Ru2Co3 (Immm), (001) slab, 12.6 Å film by HISS (remark: doubtful: the run may have ended in a false, metastable or unconverged electronic or spin state) -> work function φ 3.84 eV
HfZrN2 (C2/m), (010) slab, 7.9 Å film by DFT (r2SCAN) -> work function φ 4.01 eV
IrCu (C2/m), (100) slab, 4.3 Å film by r2SCAN+SOC -> work function φ 5.22 eV
V3Cr5 (P4/mmm), (110) slab, 10.1 Å film by DFT-PBEsol -> work function φ 4.84 eV
FeCo8 (I4/mmm), (100) surface, 3.7 Å film by DFT-PBEsol -> work function φ 4.46 eV
Zr2VFe3 (P63/mmc), (10-10) slab, 13.0 Å film by WC (remark: doubtful) -> work function φ 3.11 eV
TiMo3 (Fm-3m), (110) slab, 8.8 Å film by DFT-PBEsol -> work function φ 4.53 eV
RuRh3 (P4/mmm), (110) surface, 7.5 Å film by SCAN+rVV10 -> work function φ 5.18 eV